Calculated properties

Compound  Space group  Case  Functional  Remark  Lowest optical phonon frequency at Γ (imaginary shown as negative) [cm^-1]
ZnHgSSe  R3m  -  PET-OMat-S (machine-learned potential)  -  37.11
WO3  P4/nmm  +1.6% biaxial strain in the (001) plane, other dimensions held  WC  -  -221.4
AgTaS3  R3c  -  PBE  -  41.90
Pb2Ge  Fm-3m  -  PET-MAD-S 1.6 (machine-learned potential)  -  59.56
GeGa2Te4  -  2D sheet  PET-OMat-S (machine-learned potential)  -  -63.61
Co12ZnAl3  P4/mmm  -  PET-OMat-S (machine-learned potential)  -  73.01
Ta2ReMoP4  P3m1  -  PET-OMat-S (machine-learned potential)  -  91.89
Ta2O5  Cmmm  +1.5% biaxial strain in the (001) plane  PBE  doubtful  -55.50